Calculated properties

Mn$_6$Ni$_{16}$Si$_7$ (Fm$\bar{3}$m, No. 225) by r2SCAN meta-GGA -> rms displacement along one axis at 298 K (Mn) 0.084 Å, rms displacement along one axis at 298 K (Ni) 0.067 Å, rms displacement along one axis at 298 K (Si) 0.068 Å
SrMg$_2$P$_2$ (P$\bar{3}$m1, No. 164) by r2SCAN meta-GGA -> highest phonon frequency 379 cm-1, highest longitudinal phonon frequency at gamma 379 cm-1, mean phonon frequency 220 cm-1, Debye temperature of the mean phonon frequency 421 K, widest phonon gap 0 cm-1, zero point energy 40.9 meV/atom
xieite (iron chromite) by HSE06 hybrid DFT -> electronic permittivity 5.39, refractive index 2.32, birefringence 0.069, reflectance below the gap 0.158, electronic polarisability 9.51 Å³ per formula unit [expt.: FeCr2O4 (chromite, spinel, Fd-3m): refractive index 2.08 (natural mineral)]
Na2ZnCl4 (Pnma), at 300 K by r2SCAN meta-GGA -> lattice thermal conductivity 1.0 W/(m K), isotopically pure lattice thermal conductivity 1.0 W/(m K), lattice thermal conductivity in 100 nm grains 0.86 W/(m K), lattice thermal diffusivity 0.64 mm²/s, isochoric heat capacity 1.57 MJ/(m³ K), heat capacity weighted anharmonic linewidth percent of frequency 5.9